Calculated properties

compound & symmetry & method & DOS within ~0.4 eV of EF [states/eV per atom] \\
\hline
Hf3ZrTi2N6 & P-1 & r2SCAN+SOC & 0.367 \\